Computed values

[r²SCAN+D4] Cd₄Zn₂S₃Se₃ (space group P3m1), point defect V_Se⁰ (next to 1 Cd and 3 Zn), simulation box of 36 atoms: theoretical largest spacing between adjacent energy levels near the Fermi level = 1.349 eV, theoretical ε(lowest unoccupied) − ε(highest occupied) = 1.349 eV
[rSCAN] SnSi₅ (space group P3m1), point defect Bi_Sn, site fraction 1/4 (remark: doubtful: it includes the strain energy of another functional's geometry): energy of substitution = 1.17 eV
[r²SCAN+rVV10] BiSb₃SeTe₅ (space group Cm), ultrathin sheet, 1 ML: valence band maximum below the vacuum level = 5.12 eV
[MACE-MPA-0 (machine-learned potential)] CoVP₂ (space group P6₃/mmc) (remark: without LO-TO splitting): highest-frequency Γ mode without LO–TO splitting = 365 cm⁻¹
[HSE06@PBE] ordered Mg₀.₅Cd₀.₅Te (space group R3m), point defect Zn_Mg, biaxial ε∥ = -2% in (0001) ({111} in cubic indices), 1/7 substitution: theoretical largest spacing between adjacent energy levels near the Fermi level = 2.171 eV, theoretical ε(lowest unoccupied) − ε(highest occupied) = 2.171 eV
[DFT (PBEsol)] YAlGe(010) surface (space group Cmcm), 15.5 Å thick film: WF = 2.60 eV
[DFT (PBE)] Sc₃Cd₂AgSn₃ (space group Amm2) (remark: doubtful: it includes the strain energy of another functional's geometry): mixing energy relative to ScAgSn and ScCdSn in the P6̄2m structure = 4.562 meV atom⁻¹
[DFT (PBEsol)] ordered Mg₀.₂₅Cd₀.₂₅Zn₀.₅S (space group P3m1): B0 = 68 GPa
[DFT (LDA)] WMo₂(0001) surface (space group P3̄m1), 8.2 Å thick film (remark: doubtful: it includes the strain energy of another functional's geometry): surface energy γ = 3.55 J m-2
[PBEsol+D3(BJ)] α-Ga₄GeO₈ (space group C2/m), point defect V_Ga⁰ (6-fold site), simulation box of 26 atoms: total magnetization of the cell = 3 μ_B, maximum local spin moment = 0.400 μ_B
[PET-OMat-S (machine-learned potential)] PtSnSe(001) surface (space group P2₁3), 12.7 Å thick film: surface energy γ = 0.71 J m-2
[DFT (PBE)] NbReSi (space group P31m), point defect V_Si⁰ (6-fold site), 27-atom supercell, elemental reference states: E_f = 1.45 eV